molybdenum nitride trichloride (MoNCl3) (P-1, triclinic), ultrathin sheet, 1 layer by vdW-DF2 → ionization potential (IP) 7.85 eV
CaCu3O4 (Pm-3n, cubic), neutral Ca monovacancy, 32-atom cell by PBEsol+DMFT → largest long-lived d-shell local moment in the paramagnetic state 0.549 μ_B, maximum equal-time d-shell moment 0.903 μ_B
Na5InS4 (P2_1/m, monoclinic), neutral S self-interstitial, 40-atom cell by AM05 → calculated largest energy gap near the Fermi level 1.728 eV, calculated electronic gap between occupied and empty levels 1.728 eV
(110) Pb5Se4Te surface (I4/mmm, tetragonal), 12.4 Å film by DFT (r2SCAN) → ionization potential (IP) 4.51 eV
B20 NiSi (P213), Co substituting for Si, 1 in 16 by DFT (r2SCAN) → cell length a 4.459 Å, ⟨dNN⟩ (dopant site, 7-fold coordination) 2.497 Å, per-atom volume change ΔV/V0 -0.368 %
Ta3MoRh2Co2 (Fmm2, orthorhombic) by DFT (PBEsol) → mass density 13.99 g cm⁻³, average nearest-neighbor distance 2.652 Å, cell length a 5.541 Å, b lattice parameter 7.453 Å, lattice constant c 11.06 Å, average bond length from Mo to its 12 closest atoms 2.706 Å
Ti2Ir2Co2ZnAl (P-4m2, tetragonal), neutral Zn-on-Ti antisite (site 1 of 2), 32-atom cell, from the pure elements by r2SCAN+rVV10 → defect formation enthalpy ΔHf 1.95 eV
SrRhPF (P4/nmm, tetragonal) by DFT (r2SCAN) → cell length a 4.043 Å, lattice constant c 8.582 Å
CoAl6Ge2 (P-62m, hexagonal) by DFT (LDA) (remark: doubtful: it includes the strain energy of another functional's geometry) → formation energy from the elements -0.21 eV/atom
(101) Mn2Co4Ga2C surface (I4/mmm, tetragonal), 4.2 Å film by DFT (r2SCAN) → magnetic moment 1.49 μB/atom
TaMnPt2 (P4/mmm, tetragonal), neutral Mn-on-Ta antisite, 32-atom cell, from the pure elements by r2SCAN+rVV10 → defect formation enthalpy ΔHf -0.32 eV
Ni6Cu5Al (Immm, orthorhombic) by DFT (PBEsol) → atomic volume 10.9 Å3/atom
Mo2Zn (P-3m1), (10-10) surface, 19.1 Å film by DFT (PBEsol) → DOS within ~0.2 eV of EF 0.632 states/eV per atom
(001) ullmannite-type IrSbS surface, 12.1 Å film by DFT (PBEsol) → γ_surf 1.34 J/m^2
SrRhAuGa2 (P4/nmm), (110) surface, 6.5 Å film by r2SCAN+D3(BJ)-ATM → γ_surf 1.27 J/m^2
Cr8N (P4_2/mnm, tetragonal) by PBEsol+DMFT → largest long-lived d-shell local moment in the paramagnetic state 0.390 μ_B, maximum equal-time d-shell moment 2.046 μ_B, quasiparticle mass enhancement 1.392
Nb3MoCN2 (Immm, orthorhombic) by PET-MAD-S 1.6 (machine-learned potential) (remark: without LO-TO splitting) → highest Γ-point phonon frequency 593 cm⁻¹
FeCo3Ga2 (P4/mmm), (110) surface, 8.0 Å film by DFT (r2SCAN) → magnetic moment 1.01 μB/atom
skippenite (Bi2Se2Te), Cd substitutional on Bi, 1 in 14 by r2SCAN+D3(BJ) → substitution energy 0.30 eV
FeCoPdNi (P4mm, tetragonal), neutral Co-on-Pd antisite, 32-atom cell, from the pure elements by DFT (r2SCAN) (remark: doubtful: it includes the strain energy of another functional's geometry) → defect formation enthalpy ΔHf -0.23 eV
Sc2Pd2Ag (P4/mbm) by PET-OMAD-S (machine-learned potential) → compression modulus 106 GPa
SrZrTeO6 (P312, trigonal), neutral Zr self-interstitial, 27-atom cell by DFT (PBEsol) → calculated largest energy gap near the Fermi level 2.076 eV, calculated electronic gap between occupied and empty levels 2.076 eV
(010) Au2Al surface (Cmc2_1, orthorhombic), 8.8 Å film by AM05 (remark: doubtful: it includes the strain energy of another functional's geometry) → γ_surf 1.44 J/m^2
ilmenite-type LiNbO3 (R-3) by MS1 → calculated largest energy gap near the Fermi level 4.461 eV, calculated electronic gap between occupied and empty levels 4.461 eV [experiment: LiNbO3 (trigonal, R3c): band gap 4.0 eV]